* clean W(110) surface, HfCl4 adsorbed on a full inhibitor layer of 1,3-dimethylimidazol-2-ylidene (bound by IMe → C5H7N2* + ½ H2; 3.4 per nm²), less one molecule per cell,, 1.48 nm² surface unit cell: transition-state theory on optB88-vdW//r2SCAN+rVV10 (remark: not checked against measurements; a better pose may have been missed; with estimated vibrations) Arrhenius activation energy of molecular desorption at 250 °C 0.66 eV, log10 of the first-order rate constant for molecular desorption in s⁻¹ at 150 °C 8.6, log10 of the first-order rate constant for molecular desorption in s⁻¹ at 250 °C 10.1, log10 of the first-order rate constant for molecular desorption in s⁻¹ at 350 °C 11.1
* TaN (P-6m2), free-standing 0.72 nm thick (0001) film, 5 atomic layers, both faces Ta-terminated, with 6.7 N atoms/nm² adsorbed in an ordered layer on the top face, 300 K, current along [1-100]: PBEsol on rescaled r2SCAN geometries (remark: not checked against measurements; for the clean film: functionals differ widely on its moments) ballistic conductance relative to the clean film along the same crystal direction 0.823
* gas-phase ion-pair dissociation e⁻ + GeH₂(NH₂) → GeH(NH₂)⁺ + H⁻ + e⁻: B2GP-PLYP-D3(BJ)//ωB97X-D3(BJ) (remark: not checked against measurements) thermochemical onset at 0 K 9.79 eV
* gaseous Sn(acac), name: (acetylacetonato)tin: PBE0-D3(BJ)//ωB97X-D3(BJ) (remark: not checked against measurements; a ground state's spin is unsure) adiabatic electron affinity EA_ad 0.54 eV, VDE of the anion 0.92 eV
* wurtzite GaN (P63mc), P on N's site, charge 0, C3v symmetry: RPBE at r2SCAN's lattice ⟨d(P–Ga)⟩ over 4 Ga neighbors of the defect P 2.201 Å
* gaseous FeI2(CO)3, name: tricarbonyldiiodoiron: PBE0-D3(BJ)//ωB97X-D3(BJ) (remark: not checked against measurements; a ground state's spin is unsure; probably a little low, as the bonds to iodine come out too short) vertical electron affinity EA_v 2.60 eV
* a-HfO₂ (6.7 OH/nm²), MoO2Cl2 adsorbed on a full inhibitor layer of trimethoxy(propyl)silane (bound by Si(nPr)(OMe)3 + H* → SiC5H13O2* + CH4O; 2.5 per nm²), less one molecule per cell,, 1.19 nm² surface unit cell: r2SCAN+rVV10 (remark: not checked against measurements; includes a rearrangement of the surface; one patch of a glass that a learned potential made) molecular ΔE_ads (negative for binding) -1.52 eV
* a Ge dangling bond (backed by three Ge) with added Cl near the interface of Al2O3 on Ge(001), 0.5 Å into the Ge from interface 2, the lower (001) face of Ge against Al2O3: HISS (remark: one site in one model; the site was built around H, so may be tight; a lower structure may be missing; not checked against measurements) energy required to remove the Cl atom to a free neutral atom at fixed defect charge 0 2.66 eV, Cl binding energy with respect to the isolated atom, Fermi energy at the valence-band edge of Ge (positive if binding is favourable) 2.66 eV, energy required to remove Cl as a free atom with E_F at the center of the Ge bandgap 2.56 eV, binding energy E_b with respect to a free Cl atom (E_F at the Ge CBM, E_b > 0 if bound) 2.10 eV
* the reaction Si3H8* → SiH3SiHSiH3* + H* on Si-terminated TaSi2(10-12): harmonic transition-state theory on r2SCAN+rVV10//rev-vdW-DF2 (remark: the same calculation in rev-vdW-DF2 missed its lab check on barriers; an adsorbate has partly split; the barrier may be too low, as DFT didn't follow the whole path; it probably has a faster way to split) lg(k_rev/s⁻¹) at 300 °C, site-normalised, unit coverages 4.1
* low-density amorphous InGaZnO₄ (5.53 g/cm³), O atom (bonded to 2 In and 2 Ga at 1.87 to 2.59 Å), quenched sample no. 4, free of defects: r2SCAN with semicore states (remark: such values missed their lab check; a learned potential made the glass) ¹⁷O quadrupole coupling C_Q (eQV_zz/h) -2.39 MHz
* gaseous BMeCl, name: chloro(methyl)boron: PBE0-D3(BJ)//ωB97X-D3(BJ) (remark: not checked against measurements) vertical IE 8.13 eV, vertical electron affinity EA_v 0.08 eV, adiabatic electron affinity EA_ad 0.44 eV, VDE of the anion 0.99 eV
* ZrN (Fm-3m), H migration by the interstitial mechanism: PBEsol on rescaled r2SCAN geometries (remark: not checked against measurements) E_m (3D diffusion, without ZPE) 1.16 eV, energy barrier to diffusion in 3D with zero-point vibrational energy from r2SCAN 1.18 eV